Calculated properties

Ga2Mo2Hf (space group P4/mbm, #127) was studied in r2SCAN, where its density of states at the Fermi energy including spin-orbit interaction equals 0.36 per eV per atom. Within r2SCAN, Nb5Ta8 (space group P-1, #2) is found to have a density of states at the Fermi energy including spin-orbit interaction of 1.24 per eV per atom and an atomisation energy per atom including spin-orbit effects of 7.08 eV atom⁻¹. Pt2Rh8V (space group P-1, #2) was studied in r2SCAN, where its density of states at the Fermi energy including spin-orbit interaction equals 1.25 per eV per atom and its atomisation energy per atom including spin-orbit effects equals 5.34 eV atom⁻¹. TaZr3C2N2 (space group R-3m, #166) was studied in r2SCAN, where its density of states at the Fermi energy including spin-orbit interaction equals 0.29 per eV per atom and its atomisation energy per atom including spin-orbit effects equals 7.56 eV atom⁻¹. RuIr (space group P-6m2) was studied in r2SCAN, where its density of states at the Fermi energy including spin-orbit interaction equals 0.93 per eV per atom and its atomisation energy per atom including spin-orbit effects equals 6.28 eV atom⁻¹. Cu4PdSr2Sb3 (space group P-4m2, #115) was studied in r2SCAN, where its density of states at the Fermi energy including spin-orbit interaction equals 0.24 per eV per atom. Within r2SCAN, AlAuMg2 (space group P63/mmc, #194) is found to have a density of states at the Fermi energy including spin-orbit interaction of 0.22 per eV per atom. Ir5MgSc4 (space group P4/mmm, #123) was studied in r2SCAN, where its density of states at the Fermi energy including spin-orbit interaction equals 0.22 per eV per atom and its atomisation energy per atom including spin-orbit effects equals 5.94 eV atom⁻¹.